DFT results

The neutral Al self-interstitial in LaCu₄Al₈ in Immm, No. 71 (26-atom cell, μi = μi(pure element)) was studied in HSE (remark: doubtful: it includes the strain energy of another functional's geometry), where its defect formation energy equals 3.1 eV.
Within GGA-PBEsol, Co₂AuSn₄ in R3̄m, No. 166 is found to have a lowest optical phonon at the zone centre (negative if imaginary) of 75.35 cm⁻¹.
A neutral Cd-on-Zr antisite defect in CdZrF₆ in Fm3̄m, No. 225 (32-atom cell, μi = μi(pure element)) was studied in r2SCAN+D3(BJ), where its defect formation energy equals 14.2 eV.
Within r²SCAN, the (311) facet of ScRh₃ in Pm3̄m, No. 221 (d_slab = 5.8 Å) is found to have a surface energy of 2.4 J/m².
The (001) facet of AuAgSn₂ in P2₁/m, No. 11 (d_slab = 21.1 Å) was studied in HSEsol (remark: doubtful), where its density of states within about 0.2 eV of the Fermi level equals 0.326 states/eV per atom.
Within r²SCAN, Ca2HfO4 in Pbam is found to have a density of 5.838 g/cm³, a lattice constant a of 5.719 Å, a lattice constant b of 9.847 Å, a lattice constant c of 3.260 Å and a mean distance from Hf to its 6 nearest neighbours of 2.101 Å.
A Bi-on-Si substitution in Cr3Si-type Nb₃Si (25% Bi-doped) was studied in PBEsol+DMFT, where its largest lasting moment of a d shell in the paramagnet equals 0.133 μB and its largest instantaneous moment of a d shell equals 1.734 μB.
A W-on-Ti substitution (site 2 of 3) in Ti₄Mo₃Al₉ in P4/mmm, No. 123 (site fraction 1/8) was studied in r²SCAN, where its lattice constant a equals 5.487 Å, its lattice constant c equals 8.219 Å, its mean distance from the doped site to its 12 nearest neighbours equals 2.780 Å and its change in volume per atom equals -0.151 %.
Ta4AuC3 in P63/mmc was studied in r2SCAN+D3(BJ)-ATM+SOC, where its density of states within about 0.4 eV of the Fermi level equals 0.374 states/eV per atom.
Within r²SCAN, a W-on-Nb substitution (site 5 of 7) in HfNb₇C₆Si₂ in P3m1, No. 156 (3.57% W-doped) is found to have a lattice constant a of 3.184 Å, a lattice constant c of 23.17 Å and a change in volume per atom of -0.264 %.
A neutral Pt-site vacancy in HfPt₂O₆ in P3̄1m, No. 162 (27-atom host supercell) was studied in r²SCAN, where its mean outward shift of the defect site's first shell of neighbours equals 0.148 Å and its largest shift of a host atom equals 0.157 Å.
Within MACE-MPA-0 (machine-learned potential), Ir₂Co₈NiPt in C2, No. 5 is found to have a shear modulus (Hill average) of 112.9 GPa, a Young's modulus (Hill average) of 289.4 GPa, a highest zone-centre vibration of the computed cell of 226.4 cm⁻¹, an energy of mixing from IrCo4Ni and IrCo4Pt in the C2 structure of 3.599 meV/atom, a Poisson's ratio (Hill average) of 0.281 and a longitudinal speed of sound in a polycrystal of 5.423 km/s.